DFT results

an orthorhombic platinum monosilicide(001) slab (5.9 Å film) was studied in GGA-PBEsol, where its density of electronic states g(E) within roughly 0.2 eV on either side of the Fermi level equals 0.529 states/eV per atom.
Ge_In (site 2 of 4) in ScIn4GaN6 (No. 156) (1 in 12) was studied in DFT-LDA, where its substitution energy E_sub equals -0.36 eV.
Within PET-OMat-S (machine-learned potential), a ZrMoSi(110) slab (No. 69) (4.4 Å film) is found to have a surface energy per unit area of 1.85 J/m^2.
Within GGA-PBEsol, La2AgCuSe4 (No. 28) is found to have a harmonic average of the effective mass of holes over crystal directions of 0.760 m₀.